{"compound": "GeSi15", "space_group": "Pmm2", "system": "neutral vacancy on the silicon sublattice (VSi) (site 4 of 11), 32-atom supercell, Si-rich conditions", "method": "DFT-LDA", "remark": "doubtful: it includes the strain energy of another functional's geometry", "defect formation energy [eV]": 3.3}
{"compound": "GaIn6P4As3", "space_group": "Cm", "system": "neutral vacancy on the arsenic sublattice (VAs) (next to 1 Ga and 3 In), cell size N_atoms = 42", "method": "DFT (PBEsol)", "remark": "doubtful: the moment doesn't fit the electron count, so bands are partly filled on this k-mesh", "net spin moment of the cell [μB]": 0.871, "largest spin moment on one atom [μB]": 0.077}
{"compound": "Cd2EuSb2(0001)", "space_group": "P-3m1", "system": "slab thickness = 22.3 Å", "method": "DFT (PBEsol)", "net moment [μB/atom]": 1.4}
{"compound": "Al4AgLaGe2(10-10)", "space_group": "R-3m", "system": "slab thickness = 4.9 Å", "method": "HSE06 hybrid DFT", "calculated band gap [eV]": 0.0}
{"compound": "GdTaO4 (gadolinium tantalate)", "space_group": "P2/c", "system": "(010) slab, slab thickness = 5.5 Å", "method": "HSE06 hybrid DFT", "net moment [μB/atom]": 1.2}
{"compound": "Au3Pd4(010)", "space_group": "Immm", "system": "slab thickness = 9.9 Å", "method": "DFT (PBEsol)", "surface energy [J/m2]": 1.7}
{"compound": "Ta (tantalum)", "space_group": "P6_3/mmc", "method": "MS0", "density of states within about 0.4 eV of the Fermi level [states/eV per atom]": 0.719}
{"compound": "L12 NiFe3", "space_group": "Pm-3m", "method": "SevenNet-l3i5 (machine-learned potential)", "volume [Å³/atom]": 12}
{"compound": "HHgOF", "space_group": "P212121", "system": "Br substituting for O, 1 in 8", "method": "r²SCAN+D3(BJ)", "lattice constant a [Å]": 4.838, "lattice constant b [Å]": 6.115, "lattice constant c [Å]": 7.095, "mean distance from the doped site to its nearest neighbour [Å]": 1.990, "change in volume per atom [%]": 4.187}
{"compound": "RuCa2Si2(010)", "space_group": "C2/m", "system": "slab thickness = 6.4 Å", "method": "r2SCAN meta-GGA", "surface energy [J/m2]": 1.3}
{"compound": "Mn2CoAl3", "space_group": "P4/mmm", "system": "Sn substituting for Al (12-fold site), 1 in 12", "method": "DFT-LDA", "remark": "doubtful: it includes the strain energy of another functional's geometry", "substitution energy [eV]": 1.3}
{"compound": "wurtzite gallium phosphide(11-20)", "system": "slab thickness = 3.8 Å", "method": "DFT (PBEsol)", "surface energy [J/m2]": 0.7, "measured": "GaP (F-43m): surface energy 2.6 J/m² (single crystal, (100) face, indentation bend fracture)"}
{"compound": "Sc2S3 (scandium(III) sulfide)", "space_group": "Fddd", "system": "(010) slab, slab thickness = 10.3 Å", "method": "vdW-DF3-opt1", "electron affinity [eV]": 4.6}
{"compound": "VBaN3(100)", "space_group": "Cmcm", "system": "slab thickness = 8.5 Å", "method": "PET-OMat-S (machine-learned potential)", "remark": "doubtful: the cells may differ in a second way, such as a distortion that only some of them made, so their differences needn't come from the stated change", "surface energy [J/m2]": 1.1}
{"compound": "Pb3S2Te(010)", "space_group": "C2/c", "system": "slab thickness = 13.0 Å", "method": "DFT-LDA", "remark": "doubtful: it includes the strain energy of another functional's geometry", "surface energy [J/m2]": 0.4}
{"compound": "Ru4Ir5Co3", "space_group": "P3m1", "method": "r²SCAN+rVV10", "remark": "doubtful", "net spin moment of the cell [μB]": 16.27}
{"compound": "CuNiTi4", "space_group": "P4/mmm", "method": "EAM (force field)", "remark": "doubtful: it relaxed to a cell whose proportions differ from the given one's by over 8%", "elastic constant C44 [GPa]": 79.01, "Poisson's ratio (Hill average)": 0.353, "longitudinal speed of sound in a polycrystal [km/s]": 5.414, "transverse speed of sound in a polycrystal [km/s]": 2.578, "elastic Debye temperature [K]": 346.0}
{"compound": "MnB (manganese monoboride)", "space_group": "Cmcm", "system": "(100) slab, slab thickness = 4.4 Å", "method": "r2SCAN meta-GGA", "mean distance to the nearest neighbour [Å]": 1.951, "distance between the film's outermost nuclei [Å]": 3.035, "shortest distance between two atoms [Å]": 1.708}
{"compound": "Al8Ti(001)", "space_group": "I4/mmm", "system": "slab thickness = 5.8 Å", "method": "GAM", "remark": "doubtful", "density of states within about 0.2 eV of the Fermi level [states/eV per atom]": 0.641}
{"compound": "Al6Y", "space_group": "P4/nbm", "system": "neutral interstitial oxygen (O_i), cell size N_atoms = 28", "method": "DFT-LDA", "density of states within about 0.4 eV of the Fermi level [states/eV per atom]": 0.284}
{"compound": "Rb2ScInBr6", "space_group": "R-3", "system": "neutral Rb vacancy, 30-atom cell", "method": "WC", "net spin moment of the cell [μB]": 0.960, "largest spin moment on one atom [μB]": 0.196}
{"compound": "Pb2CaBr6", "system": "sulfur-on-bromine substitution (SBr) (next to 3 Pb) in a sheet, 1 out of 18", "method": "HSE06 hybrid DFT", "calculated widest gap near the Fermi level [eV]": 2.677, "calculated gap between filled and empty levels [eV]": 1.130, "net spin moment of the cell [μB]": 1, "largest spin moment on one atom [μB]": 0.438}
{"compound": "2H-CuYO2", "method": "SOGGA", "calculated widest gap near the Fermi level [eV]": 2.625, "calculated gap between filled and empty levels [eV]": 2.625, "measured": "CuYO2 (phase not stated): optical gap 3.5 eV"}
{"compound": "SnCdGe2O6(001)", "space_group": "C2/c", "system": "slab thickness = 10.5 Å", "method": "SG4", "ionization energy [eV]": 5.5}